DFT results

| Formula | Symmetry | Functional | Result |
|---|---|---|---|
| NaLi2 | P6/mmm | GGA-PBE | ρ_calc 0.79 g cm⁻³; E_coh 1.37 eV/atom; N(EF) 0.44 per eV per atom |
| Cs2CdIBr3 | P4/nmm | HSE | calculated direct band gap 3.30 eV |
| Sr2FeInO5 | Ima2 | r²SCAN | largest altermagnetic splitting between spin-up and spin-down bands 0.01 eV; average altermagnetic (AM) splitting of opposite-spin bands 0.002 eV; energy gain of the most stable altermagnetic configuration over the lowest non-altermagnetic one 5.4 meV per magnetic atom |
| CsLiWO4 | I-4 | GGA-PBE | net magnetization 0.0 μ_B/atom |
| ScIr3B2 | P6/mmm | GGA-PBE | ρ_calc 13.64 g cm⁻³; E_coh 7.05 eV/atom; N(EF) 0.17 per eV per atom |
| Na5Cu4O9 | P-1 | r²SCAN | volume 11 A^3/atom |
| Ca2BrClF2 | P4mm | vdW-DF-cx | ρ_calc 3.56 g cm⁻³; decomposition energy (negative if stable) 6 meV per atom |
| K6Si2OS6 | P21/c | r²SCAN+rVV10 | bulk modulus K 26 GPa |